Simulation summary

Crystal, Space group, Case, Theory, Remark, Result
Mg2RhAu, Fm-3m, -, MGGAC, -, D(E) averaged from about 0.4 eV below to about 0.4 eV above E_F 0.368 states/eV per atom
MgCaS2O8, "P-3m1, trigonal", -, r²SCAN, -, G_VRH 43.23 GPa; polycrystalline Young's modulus (Hill) 110.7 GPa; elastic tensor component C11 176.0 GPa; elastic tensor component C12 78.76 GPa; elastic tensor component C13 42.51 GPa; elastic tensor component C33 111.5 GPa
NiSe, P-3m1, -, LDA, -, D(E) averaged from about 0.4 eV below to about 0.4 eV above E_F 0.848 states/eV per atom
rock-salt InN, Fm-3m, "Bi substituting for In, 1 in 16", PET-OMat-S (machine-learned potential), -, substitution energy 1.30 eV
Mo7Ta, "R-3m, rhombohedral", -, PET-OMat-S (machine-learned potential), -, lowest Γ-point phonon frequency excluding acoustic modes (imaginary reported as negative) 134.0 1/cm
Zr4AsSeS4, "Cm, monoclinic", -, SevenNet-0 (machine-learned potential), -, G_VRH 27.10 GPa; polycrystalline Young's modulus (Hill) 70.29 GPa; frequency of the highest optical mode at Γ in the computed cell 303.5 1/cm; ΔH_mix relative to Zr4AsSe5 (C2/m) and Zr4AsS5 (C2/m) -3.928 meV atom⁻¹; Poisson's ratio (Voigt–Reuss–Hill average) 0.297; isotropic aggregate V_P 4.417 km s⁻¹
Nb3Mo2CrC2N4, Cm, -, PBEsol, doubtful, ΔH_mix relative to Nb3Mo2CrN6 (C2/m) and Nb3Mo2CrC6 (C2/m) -29.37 meV atom⁻¹
Rh3MnSc2 (10-10) surface, "P-3m1, trigonal", film thickness 11.5 Å, r²SCAN, -, electron work function 3.57 eV
Ba4P2O, Cmce, "(110) surface, 13.0 Å film", PBEsol, -, surface formation energy 0.57 J m-2
LuVO4, C2/c, "Pt substituting for Lu, 1 in 4", PBEsol, -, substitution energy 10.92 eV
Cu2Y2O2SeS, "Imma, orthorhombic", -, r2SCAN+rVV10, -, calculated bandgap 1.77 eV
Bi2ZnK4, "C2221, orthorhombic", "Te replacing Bi, 1 of 8 replaced", r²SCAN, -, calculated widest DOS gap near the Fermi level E_F 0.513 eV; calculated HOMO-LUMO energy gap ΔE_HL 0.000 eV
rhombohedral BaBiO3, R-3, "(11-20) surface, 12.4 Å film", r2SCAN+rVV10, -, EA 4.24 eV
Zn3PtCa (110) surface, "Cmcm, orthorhombic", film thickness 5.1 Å, r²SCAN, doubtful, D(E) averaged from about 0.2 eV below to about 0.2 eV above E_F 0.408 states/eV per atom
AgW7 (100) surface, "Cmmm, orthorhombic", film thickness 7.9 Å, vdW-DF3-opt2, -, D(E) averaged from about 0.2 eV below to about 0.2 eV above E_F 0.772 states/eV per atom
AlGaIn4N6, "R3, rhombohedral", "neutral Cu at an interstitial site, 24-atom cell, chemical potentials of the pure elements", SevenNet-l3i5 (machine-learned potential), -, formation energy E_f 2.66 eV
ordered In0.5Al0.5S, "P-1, triclinic", -, r2SCAN-L, -, ΔE_f -0.96 eV atom⁻¹
InTi3, "Pm-3m, cubic", -, HSE12s, -, D(E) averaged from about 0.4 eV below to about 0.4 eV above E_F 0.908 states/eV per atom
In3Au7, "P-3c1, trigonal", "Cu replacing Au (next to 7 Au and 3 In), 1 of 42 replaced", r²SCAN, -, cell parameter a 12.38 Å; unit-cell edge length c 8.632 Å; mean distance between the dopant and its 10 nearest neighbours 2.833 Å; relative change in volume per atom -0.413 %
Mo6NbTa5, "Immm, orthorhombic", "neutral antisite Nb on the Ta sublattice (site 2 of 3), supercell of 24 atoms", r²SCAN, -, average outward breathing displacement of the defect's nearest neighbours -0.003 Å; maximum change in position of a host atom 0.009 Å
zinc-blende MgSe, F-43m, "Pt substituting for Mg, 1 in 27", PET-OMat-S+D3(BJ) (machine-learned potential), -, substitution energy 4.32 eV
Pt3GeBi5, P31m, "(10-10) surface, 5.7 Å film", PBEsol, -, surface formation energy 0.77 J m-2
WTa3Ca3N7Cl, "Cm, monoclinic", middle one of the dopant pairs, HISS, doubtful: it includes the strain energy of another functional's geometry, pairwise interaction energy ΔE_int (positive = repulsive) -4.251 eV
ordered Sn0.25Si0.25Ge0.5, "Pmm2, orthorhombic", "neutral Ge vacancy (site 3 of 6), 32-atom cell, chemical potentials of the pure elements", SCAN, doubtful: it includes the strain energy of another functional's geometry, formation energy E_f 2.44 eV
GaWSe4, "C2/m, monoclinic", -, HSE06, -, calculated bandgap 0.00 eV
Pd3Ir (100) surface, "I4/mmm, tetragonal", film thickness 3.9 Å, vdW-DF-cx, -, electron work function 5.11 eV
Co2GdSi2, "I4/mmm, tetragonal", "neutral Co vacancy, supercell of 40 atoms", r²SCAN, -, D(E) averaged from about 0.4 eV below to about 0.4 eV above E_F 0.495 states/eV per atom; net spin magnetisation per cell 0.000 μB; max. atomic spin moment m_s 7.166 μB
PbLi2GeS3Se (010) surface, "Cm, monoclinic", film thickness 13.8 Å, PBEsol, -, EA 3.16 eV
AlTlI4, "P21/c, monoclinic", "neutral I vacancy (site 2 of 4), supercell of 24 atoms", r²SCAN, -, net spin magnetisation per cell 1 μB; max. atomic spin moment m_s 0.321 μB
TaLuO4, "P21/c, monoclinic", "neutral Lu vacancy, 48-atom cell, chemical potentials of the pure elements", PBEsol, -, formation energy E_f 14.10 eV
CrLiBr4, "P2/m, monoclinic", "isolated sheet, 3 layers thick", TASK, -, magnetization M 0.50 Bohr magnetons per atom
ordered In0.8Ga0.2P0.8Sb0.2, "Cm, monoclinic", "O replacing P (site 2 of 4), 1 of 12 replaced", r2SCAN+D3(BJ), -, substitution energy -0.76 eV